Calculated properties

compound & functional & remark & thermodynamic energy threshold E_thr at 0 K [eV] \\
\hline
gas-phase dissociative electron attachment e⁻ + As(vinyl)2 → As(vinyl) + C2H3⁻ & PBE0-D3(BJ)//ωB97X-D3(BJ) & not checked against measurements & 2.55 \\
gas-phase dissociative ionization e⁻ + Rh(OMe) → Rh⁺ + OCH3 + 2 e⁻ & r2SCAN-D4//ωB97X-D3(BJ) & not checked against measurements; an atom's spin-orbit lowering may be too small & 10.22 \\
gas-phase dissociative ionization e⁻ + ScCl2(OMe) → ScCl(OMe)⁺ + Cl + 2 e⁻ & r2SCAN-D4//ωB97X-D3(BJ) & not checked against measurements & 11.52 \\
H atom elimination from SiHFBrI upon gas-phase electron capture to leave the SiFBrI⁻ anion & ωB97M-V//ωB97X-D3(BJ) & not checked against measurements & 0.66 \\